First-principles data

With DFT (r2SCAN), we obtain for Ta5N6 in P6_3/mcm a formation energy of -1.28 eV/atom.